Simulation summary

Crystal	Case	Theory	Remark	Average out-of-plane polar displacement of cations relative to anions in the bulk [Å]
shorted FeCAP made of (001)-oriented Pca21 Hf$_{0.5}$Zr$_{0.5}$O$_2$ and (111)-oriented, nitrogen-terminated TiN electrodes	thickness 8 cation planes, ordered alloy, NaCl-type TiN strained to the film, abrupt single-domain model, cubic fluorite as the polarization reference, top interface with 1/2 additional O per outermost cation, polarization down (away from the top)	r2SCAN+rVV10	not checked against measurements	0.29
shorted thin-film capacitor of wurtzite-structured Al$_{0.67}$Sc$_{0.33}$N(0001) with Ti-terminated TiN(111) as top and bottom electrodes	8 cation planes thick, ordered alloy with zigzag chains of the minority cation, rock-salt TiN strained to the film, abrupt single-domain model, Ta replacing the metal in the electrode's first plane at the top interface, P pointing toward the top interface	r2SCAN+rVV10	not checked against measurements	0.50